AM05 gives an In(P)⁰ center (site 2 of 3) in In2PSb in P3m1 (calculated in a cell of 36 atoms) (remark: doubtful: the moment doesn't fit the electron count, so bands are partly filled on this k-mesh) a net spin magnetization integrated over the cell of 1.101 μB and a maximum atom-resolved spin moment of 0.243 μB.

rMS-RPBEl predicts that an Ag(Pb) center (site 2 of 3) in Pb3TiO5 in P2_1 (Ag doping level: 8.33%) has a net spin magnetization integrated over the cell of 1 μB and a maximum atom-resolved spin moment of 0.437 μB.